r2SCAN gives tetragonal LaCuIn2 (I4/mmm, #139) a product of resistivity and electron mean free path along the least favourable axis of 25.7 ×10⁻¹⁶ Ω m². r2SCAN predicts that orthorhombic Ta2FeCo (Amm2, #38) has a DOS(EF) of 0.69 per eV per atom. r2SCAN predicts that rock-salt KF has a density of states effective mass for electrons of 0.55 m0, an effective density of states in the conduction band at 300 K of 1e+19 cm^-3, a gap to the next-higher conduction band of 4.37 eV, a hole effective mass mh* of 5.4 m0, a DOS effective mass m*_DOS (holes) of 22 m0 and an effective density of states in the valence band at 300 K of 2.6e+21 cm^-3. r2SCAN gives BaCaMnS3 (Pnma) a Vzz(Ba) of 9.30 ×10²¹ V/m², a ηQ(Ba) of 0.85, an unsigned quadrupole coupling constant (QCC) of Ba of 53.1 MHz, a highest zero-field quadrupole resonance frequency of the Ba nuclei of 29.5 MHz, a Vzz(Ca) of -0.65 ×10²¹ V/m² and a ηQ(Ca) of 0.29.